First-principles data

[HSE] cubic MgO [Fm-3m, #225], Ni at the Mg position, charge +1, spin 1/2, about D4h symmetry, nucleus: Mg with 6 O at 2.07 to 2.31 Å, 4.25 Å from the atom with the most spin, mean of 4 alike: ²⁵Mg NQCC = 6.89 MHz, quadrupolar asymmetry parameter η_Q = 0.01, spin density integrated over the atom's Voronoi cell = 0.001 electrons